First-principles data

BaSrCu4O8 (Cmmm) was studied in HSE06, where its theoretical band gap equals 2.60 eV.
Within strained cells' stresses (r2SCAN), La3Ag3Bi4 (I-43d) (temperature: 900, bands: hse06, carriers: holes, doping: 19) is found to have a longitudinal modulus, as AMSET was given it of 106 GPa.
Measurements on TlInSe2 (I4/mcm) find a smallest direct gap of 1.36 eV (TlSe type, single crystal, forbidden direct transition fit, optical absorption) and a density of 7.18 g/cm³ (tetragonal, single crystal, 293 K). Within HSE06+D3, TlInSe2 (I4/mcm) is found to have a theoretical least direct gap of 0.93 eV, a density of 7.46 g/cm³ and an energy above competing phases of -48 meV/atom.
RbCuO (I4/mmm) (temperature: 300) was studied in Boltzmann equation in r2SCAN+U, where its mean lattice thermal conductivity at 300 K by the Boltzmann equation in r2SCAN+U equals 1.96 W/(m K), its lattice thermal conductivity in its worst direction at 300 K by the Boltzmann equation in r2SCAN+U equals 1.91 W/(m K), its ratio of the best direction's lattice thermal conductivity to the worst's at 300 K by the Boltzmann equation in r2SCAN+U equals 1.08, its mean width of the phonons, as a share of their frequency, in r2SCAN+U at 300 K equals 3.7 % and its share of the lattice thermal conductivity that is tunnelling between modes in r2SCAN+U at 300 K equals 9 %.
In2Ta3Se6 (P-6m2) was studied in rev-vdW-DF2, where its net magnetic moment equals 0.00 μB/atom.
Within PBEsol, Sc3O4 (Pm-3m) is found to have a density of 4.18 g/cm³, an energy above competing phases of 173 meV/atom and a states at Fermi level of 0.18 per eV per atom.
Sc2GaGeO2 (P4/mmm) was studied in PBEsol, where its net magnetic moment equals 0.00 μB/atom.
BeSiO3 (Ibam) (temperature: 300) was studied in r2SCAN, where its lattice thermal conductivity in its best direction at 300 K by the Boltzmann equation in r2SCAN equals 38.37 W/(m K), its mean lattice thermal conductivity with one isotope of each element at 300 K by the Boltzmann equation in r2SCAN equals 31.61 W/(m K), its share of the heat-carrying phonons' scattering that is by four-phonon collisions at 300 K by the Boltzmann equation in r2SCAN equals 8.5 %, its free path beyond which half of the heat is carried at 300 K by the Boltzmann equation in r2SCAN equals 95.1 nm, its lattice thermal conductivity along a at 300 K by the Boltzmann equation in r2SCAN equals 38.37 W/(m K) and its lattice thermal conductivity along b at 300 K by the Boltzmann equation in r2SCAN equals 25.85 W/(m K).
Within r2SCAN+rVV10, HgTaHS2 (R3m) is found to have a net magnetic moment of 0.00 μB/atom.
Within r2SCAN, PbBi6O12 (P1) is found to have a shear modulus of 33 GPa and a Young's modulus of 90 GPa.
the BiIrSe2(01-12) surface (R-3m) was studied in r2SCAN+rVV10, where its work function equals 4.58 eV.
Within r2SCAN, La2HfTiO7 (Ima2) is found to have a theoretical least direct gap of 3.86 eV.